Simulation summary

According to DFT-r2SCAN, NaYO₂ [P6₃/mmc, #194] has a ρ_calc of 4.26 g/cm^3, an energy above the lowest-energy combination of other phases of 37 meV per atom and a cohesive energy per atom of 5.74 eV per atom. According to DFT-r2SCAN, La₁₂PdGa₃ [Im3̄m, #229] has a ρ_calc of 6.90 g/cm^3, an energy above the lowest-energy combination of other phases of 120 meV per atom, a cohesive energy per atom of 4.01 eV per atom and an electronic density of states at the Fermi level N(E_F) of 1.15 per eV per atom.